Calculated properties

With r2SCAN with HSE06 band edges, we obtain for a Nb₅Si₃/Si (111) Schottky contact, with Pt segregated at the interface (remark: this method failed its lab check) an electron barrier of 0.75 eV and a hole barrier of 0.37 eV. With r2SCAN+rVV10 with HSE06 band edges, we obtain for Nb₃Te₄ (101̄0) on an AgGaTe₂ (110) substrate (remark: this method failed a lab check: a barrier's change between two metals on one substrate) an electron barrier of 0.80 eV and a hole barrier of 0.26 eV. Calculations on I4/mmm Pt2Si(112) on P4/nmm CaHBr(001) with r2SCAN+rVV10 with HSE06 band edges (remark: this method failed a lab check: a barrier's change between two metals on one substrate) yield an electron barrier of 2.44 eV and a hole barrier of 2.71 eV. Calculations on Ta₂C (0001) on a GaTe (201̄) substrate with r2SCAN+rVV10 with HSE06 band edges (remark: this method failed a lab check: a barrier's change between two metals on one substrate) yield an electron barrier of 1.10 eV and a hole barrier of 0.55 eV. Calculations on PdHg (110) on a Lu₂O₃ (110) substrate with r2SCAN+rVV10 with HSE06 band edges (remark: this method failed a lab check: a barrier's change between two metals on one substrate) yield an electron barrier of 2.91 eV and a hole barrier of 2.80 eV. With r2SCAN with hybrid band edges, we obtain for amorphous Si0.9B0.1O1.19N0.51 on 4H-SiC (remark: a learned potential made the glass; this method failed a lab check: barrier for electrons) an electron barrier of 2.782 eV. With r2SCAN+rVV10 with HSE06 band edges, we obtain for AuSn (101̄1) on a CuNbO₃ (110) substrate (remark: this method failed a lab check: a barrier's change between two metals on one substrate) an electron barrier of 0.29 eV and a hole barrier of 1.96 eV. With r2SCAN+rVV10 with HSE06 band edges, we obtain for Pt₂Si₃ (0001) on a ZrSiO₄ (100) substrate (remark: this method failed a lab check: a barrier's change between two metals on one substrate) an electron barrier of 1.52 eV and a hole barrier of 4.97 eV.